Simulation summary

At the r2SCAN meta-GGA level, AuLa<sub>3</sub>Si<sub>3</sub> (space group Imm2, No. 44) shows a Drude plasma frequency of 1.85 eV, a r.m.s. Fermi speed of 2.71 ×10⁵ m/s, a λ × ρ<sub>0</sub> of 44.1 ×10⁻¹⁶ Ω m², a minimum plasma frequency of 0.48 eV, a maximum plasma frequency of 2.80 eV and a ρ<sub>0λ</sub> along the best axis of 21.5 ×10⁻¹⁶ Ω m².